First-principles data

rev-vdW-DF2 gives Pt(MeCp)Me3 adsorbed on bare θ-TaN(0001), ending in Ta (coverage 1.12 per nm², intact) (remark: partly dissociated, with a bond stretched by over 18%; the surface is metastable, as it has a lower form; at best metastable, as a reacted form is lower in r2SCAN+rVV10) a minimum C-Ta distance between adsorbate C and surface Ta of 2.12 Å.